DFT results

r2SCAN run on Be6BCl3F12 (R3m) finished: self-trapping energy for holes = 0.58 eV, self-trapped hole level depth = 1.68 eV
r2SCAN run on Mg5Hf13N16 (No. 10) finished: V/N = 12.1 Å³/atom
r2SCAN run on Sr3Nb6F20 (No. 165) finished: clamped-ion permittivity ε∞ computed with the r2SCAN functional = 2.77
r2SCAN run on Sc2Ti3CN4 (No. 139) finished: V/N = 10.3 Å³/atom
r2SCAN+U run on Rh2Mo3O12 (Pbcn) finished: net magnetic moment μ = 0.00 μB/atom
r2SCAN run on (1 1 0) FeNi2Zn surface (No. 139) finished: electron work function = 4.21 eV
r2SCAN run on Ni18ZnGa11Al6 (No. 189) finished: ρ = 6.83 g/cm³, cohesive energy = 4.26 eV/atom, N(EF) = 0.378 per eV per atom
r2SCAN run on HfTi2WC4 (No. 194) finished: incompressibility = 289 GPa
HSE06 run on AcNb3O9 (P212121) finished: theoretical minimum direct band gap = 3.65 eV
HSE06 run on orthorhombic SiS2 finished: theoretical minimum direct band gap = 4.21 eV
r2SCAN run on LiTi5Sb3 (P63/mcm) finished: V/N = 17.9 Å³/atom
r2SCAN run on Sr3GaO (No. 74) finished: largest local moment = 0.21 μB, saturation magnetic polarisation Js = 0.00 T, Fermi-level spin polarization magnitude = 0.00 %, energy of the lowest non-ferromagnetic order relative to the ferromagnetic state = -21 meV per magnetic atom
r2SCAN+rVV10 run on TaOCl2 (No. 12) finished: formation enthalpy = -2.16 eV/atom [experimental value: TaOCl2 (phase not stated): formation enthalpy = -188 kcal/mol]
r2SCAN+rVV10 run on ordered Ga0.25Al0.75Te (No. 156) finished: V/N = 31.1 Å³/atom
r2SCAN run on LiCa2LaSeS3 (No. 62) finished: formation enthalpy = -2.23 eV/atom
r2SCAN run on Co8N (No. 225) finished: shear modulus G = 100 GPa, modulus of elasticity = 261 GPa
r2SCAN run on LiTa2B6 (No. 191) finished: V/N = 8.8 Å³/atom
r2SCAN run on (0 0 1) ScZr2Al surface (No. 123) finished: E_surf = 1.61 J m-2
r2SCAN run on (1 0 2) ordered Hf0.75Zr0.25O2 surface (No. 121) finished: E_surf = 1.84 J m-2
HSE06 run on Sc16HfSi15O56 (No. 166) finished: theoretical Eg = 5.48 eV
r2SCAN run on LaCu4Ga (No. 65) finished: net magnetic moment μ = 0.00 μB/atom
the study of adsorption in HSE06 (starting from r2SCAN's structures) run on (0 0 1) Hf4Si3As5 surface (No. 111) finished: adsorption energy E_ads of H at the HSE06 level = -0.46 eV, HSE06 adsorption energy of OH = 0.24 eV, ΔE_ads(H) − ΔE_ads(OH) (HSE06) = -0.70 eV
r2SCAN+U run on Ac4FeGa3O12 (No. 167) finished: net magnetic moment μ = 0.00 μB/atom
DD-r2SCANH with spin-orbit coupling run on BaYCuSe3 (No. 11) finished: DD-r²SCANH Eg(min. direct) − Eg(fundamental) = 0.00 eV